{"compound": "Pb3P2As4Cl4", "space_group": "P3m1", "system": "at a pressure of 6 GPa", "method": "rev-vdW-DF2", "a [Å]": 6.110, "c [Å]": 9.058, "calculated density [g cm⁻³]": 6.380, "⟨d_NN⟩ [Å]": 2.404, "smallest first-neighbour distance of chlorine [Å]": 2.157, "largest Cl–ligand distance in the first coordination shell [Å]": 2.594}
{"compound": "TiO2", "space_group": "Pnma", "measured": "TiO2 (orthorhombic): density = 4170 kg/m³ (293 K)", "method": "DFT (PBEsol)", "a [Å]": 5.922, "b [Å]": 3.724, "c [Å]": 9.013, "calculated density [g cm⁻³]": 2.668, "⟨d_NN⟩ [Å]": 1.826, "smallest first-neighbour distance of titanium [Å]": 1.772}
{"compound": "CuZn4As3", "space_group": "P-6m2", "method": "DFT (PBE)", "mean density of states in a window of roughly ±0.2 eV centred on E_F [states/eV per atom]": 0.277}
{"compound": "In5Ga2Sb7", "space_group": "R3m", "method": "DFT (PBE)", "a [Å]": 4.612, "c [Å]": 79.06, "calculated density [g cm⁻³]": 5.356, "⟨d_NN⟩ [Å]": 2.795}
{"compound": "Zn2SeTe", "space_group": "R3m", "system": "+1.5% biaxial strain in the (0001) plane, other dimensions held", "method": "DFT-LDA", "minimum optical phonon frequency ω_min at the Γ point (imaginary modes negative) [cm^-1]": 41.49}
{"compound": "SnMoO5", "space_group": "P2_1/m", "system": "+1.6% (001) biaxial strain, out-of-plane dimension fixed", "method": "rev-vdW-DF2", "elastic strain energy [meV atom⁻¹]": 4.987, "average in-plane normal stress (+ tensile, − compressive) [GPa]": 4.258}
{"compound": "VCuCl2F", "space_group": "C2/m", "system": "at a pressure of 4.5 GPa", "method": "optB88-vdW+U", "magnetic moment per atom [μ_B/atom]": 0.00}
{"compound": "HfTiSO", "space_group": "P3m1", "method": "DFT (PBEsol)", "calculated density [g cm⁻³]": 8.777, "⟨d_NN⟩ [Å]": 2.317, "a [Å]": 3.090, "c [Å]": 6.277, "mean distance between the titanium site and the 6 closest atoms [Å]": 2.331}